crystal & symmetry & system & method & remark & result \\
\hline
SnSe₂ & R3̄m, #166 & constrained to the PtSe₂ lattice & DFT-LDA & - & density of states within about 0.2 eV of the Fermi level 0.137 states/eV per atom \\
AgRu₅Nb₄ & C2/m, #12 & - & GGA-PBEsol & - & density of states within about 0.2 eV of the Fermi level 0.628 states/eV per atom; shear modulus (Hill average) 81.84 GPa; Young's modulus (Hill average) 220.2 GPa; Poisson's ratio (Hill average) 0.345; longitudinal speed of sound in a polycrystal 5.716 km/s; transverse speed of sound in a polycrystal 2.779 km/s \\
ScPTe & P4/nmm & on the lattice of ScAsTe & HSE06 hybrid DFT & - & density of states within about 0.2 eV of the Fermi level 0.321 states/eV per atom \\
rock-salt HgSe & - & at p = 6 GPa & HSE06 hybrid DFT & - & density of states within about 0.2 eV of the Fermi level 0.372 states/eV per atom; mean Fermi velocity 7.208 10⁵ m/s \\
Sc2HfNiCu2Al3 & Amm2 & +3.6% biaxial strain in the (001) plane & SCAN & - & density of states within about 0.2 eV of the Fermi level 0.641 states/eV per atom \\
Ge₇C & P4̄3m, #215 & (111)-plane biaxial strain: +1.6%, cell clamped out of plane & GGA-PBEsol & - & density of states within about 0.2 eV of the Fermi level 0.099 states/eV per atom; energy relative to the unstrained cell 6.021 meV/atom; mean in-plane stress, positive in tension 3.054 GPa \\
PdY₈ & P6̄2m, #189 & (0001) in-plane biaxial strain of -2.4% & SCAN & - & density of states within about 0.2 eV of the Fermi level 1.187 states/eV per atom \\
MnFePt2Ni4 & Pmm2 & -0.8% biaxial strain in the (001) plane & BEEF-vdW & - & density of states within about 0.2 eV of the Fermi level 0.748 states/eV per atom; spin polarisation near the Fermi level -31.68 %; largest spin moment on one atom 3.437 μB \\
Al₅PtCo₂Ir₂ & C2/m, #12 & - & MS1 & - & density of states within about 0.2 eV of the Fermi level 0.318 states/eV per atom \\
Ta4HfW5 & P4/mmm & - & vdW-DF & - & density of states within about 0.2 eV of the Fermi level 0.885 states/eV per atom \\
Ge₆Si₃C & R3m, #160 & - & GGA-PBEsol & - & density of states within about 0.2 eV of the Fermi level 0.058 states/eV per atom \\
TaSbRh6 & P4/mmm & -2.4% uniaxial strain along [110] & r²SCAN+D3(BJ)-ATM+SOC & - & density of states within about 0.2 eV of the Fermi level 0.573 states/eV per atom \\
Bi₃InNi₂ & Amm2, #38 & - & SOGGA & - & density of states within about 0.2 eV of the Fermi level 0.601 states/eV per atom \\
BaAu2Al2 & P4/nmm & at 0.5 GPa & MS2 & - & density of states within about 0.2 eV of the Fermi level 0.592 states/eV per atom \\
1T-TiTe2 & P-3m1 & -2% biaxial strain in the (11-20) plane & mBEEF & - & density of states within about 0.2 eV of the Fermi level 0.415 states/eV per atom; mean Fermi velocity 4.357 10⁵ m/s \\
Au₃MoTe₄ & P4̄3m, #215 & constrained to the MoCu₃Te₄ lattice & GGA-PBEsol & - & density of states within about 0.2 eV of the Fermi level 0.446 states/eV per atom; spin polarisation near the Fermi level 53.00 %; largest spin moment on one atom 0.801 μB \\
CdSn₃O₄ & Amm2, #38 & constrained to the Sn₃ZnO₄ lattice & DFT-LDA & - & density of states within about 0.2 eV of the Fermi level 0.081 states/eV per atom \\
SnAu₂Ga₂ & P3m1, #156 & - & r2SCAN meta-GGA & - & density of states within about 0.2 eV of the Fermi level 0.410 states/eV per atom \\
Al₄N₂AsSb & Pmm2, #25 & - & sX-LDA & - & density of states within about 0.2 eV of the Fermi level 0.182 states/eV per atom \\
SnCd₆SiNF & F4̄3m, #216 & constrained to the Ca₆SnSiNF lattice & r2SCAN meta-GGA & doubtful & density of states within about 0.2 eV of the Fermi level 0.355 states/eV per atom \\
PtNi2Te3Se3 & R3 & - & DFT-LDA & - & density of states within about 0.2 eV of the Fermi level 0.449 states/eV per atom \\
U3Si & Pm-3m & - & GGA-PBEsol & - & density of states within about 0.2 eV of the Fermi level 2.029 states/eV per atom; mean Fermi velocity 1.733 10⁵ m/s \\
Cu₆Pt & R3̄, #148 & constrained to the NiCu₆ lattice & HISS & - & density of states within about 0.2 eV of the Fermi level 0.215 states/eV per atom \\
ScBi₂TiO₆ & R3, #146 & - & HSE06 hybrid DFT & doubtful: a missing or small moment may come from starting with too little spin, or none & density of states within about 0.2 eV of the Fermi level 0.157 states/eV per atom \\